Simulation summary

According to r²SCAN+rVV10, the (10-1) surface plane of monoclinic Ba2CaSnS4 (barium calcium tin sulfide) (P2/m) (S-terminated, with BaSn beneath, from the bulk band edges) has a CBM depth below vacuum of 2.43 eV.